{"formula": "CrRuTe3", "sg": "No. 31", "xc": "r2SCAN+rVV10", "calculated density [g/cm^3]": 7.71, "energy relative to competing phases [meV per atom]": 61, "E_coh per atom [eV atom⁻¹]": 3.95, "DOS at the Fermi level [per eV per atom]": 0.19}
{"formula": "Y3MnO6", "sg": "No. 14", "xc": "r2SCAN+U", "atomic volume [Å^3/atom]": 14}
{"formula": "AcCoNi4", "sg": "No. 187", "xc": "DFT (PBEsol)", "site magnetic moment (max.) [μB]": 1.44, "Js [T]": 0.37, "magnitude of the spin polarization at the Fermi level [%]": 66, "energetic preference for ferromagnetism over the lowest-lying alternative ordering [meV per magnetic atom]": 75}
{"formula": "La3V4Fe3", "sg": "No. 129", "xc": "r2SCAN meta-GGA", "site magnetic moment (max.) [μB]": 2.16, "Js [T]": 0.10, "magnitude of the spin polarization at the Fermi level [%]": 19}